DFT results

formula; space group; system; method; remark; result
LiAg2; P-3m1; Cd substituting for Li, 1 in 9; PBE+D4; -; electronic DOS in a window of about ±0.4 eV centered on the Fermi energy 0.267 states/eV per atom
AgCuAl3; P3m1; (11-20) surface plane, slab thickness = 4.2 Å; LDA; -; work function φ 4.60 eV
Pt8Si3Ge; P4/mmm; -; GGA-PBE; -; volume 16.1 A^3/atom
cadmium metastannate (CdSnO3); R32; -; GGA-PBEsol; -; "lattice constant a 5.581 Å; c lattice constant 14.42 Å"
MoCrSi2; P21; (001) surface plane, slab thickness = 14.1 Å; r²SCAN+rVV10; -; electronic DOS in a window of about ±0.2 eV centered on the Fermi energy 0.767 states/eV per atom
TiWAs2; Imm2; v_{As}× (next to 2 Ti and 4 W), in-plane biaxial strain of +1%, (010)-oriented ({100} in the tetragonal setting), supercell size 36 atoms, elemental reference states; vdW-DF2; doubtful: it includes the strain energy of another functional's geometry; formation energy E_f 2.18 eV
Ga5AlP3N3; Cm; -; SevenNet-l3i5 (machine-learned potential); -; "GH 37.49 GPa; aggregate Young's modulus Y (VRH) 97.87 GPa; maximum zone-centre phonon frequency ω_max of the modelled cell 476.4 cm-1; ΔH_mix relative to Ga5AlN6 (Cm) and Ga5AlP6 (Cm) 238.0 meV/atom; Poisson's ratio (Hill) 0.305; Vickers hardness (empirical model) 5.661 GPa"
TiWAl6; P4/mmm; -; LDA; -; electronic DOS in a window of about ±0.4 eV centered on the Fermi energy 0.356 states/eV per atom